Calculated properties

- GeI3F (R3m): r2SCAN, of the electrons alone, at long wavelengths optical birefringence 0.361, refractive index n 1.907
- Sr4SiAs4 (I-42m), start: r²SCAN: derived from G0W0@r2SCAN calculated absolute difference between the G0W0 band gap and 1.7 eV 0.02 eV